Computed values

Crystal  Case  Theory  Remark  Fermi contact hyperfine constant of ⁷⁵As [MHz]  ⁷⁵As dipolar hyperfine coupling A_dip (A∥ = A_iso + 2A_dip) [MHz]
zincblende gallium monoarsenide  H_i–Sn_Ga complex, charge +1, spin 1/2, about C3v symmetry, nucleus: As with 4 Ga at 2.45 Å, 6.22 Å from the atom with the most spin, mean of 3 alike  PBEsol on HSE06 geometries  this charge is never the stable one; the isotropic part lacks core polarization; in a test radical the isotropic part was over 25% off the all-electron value  18.1  7.47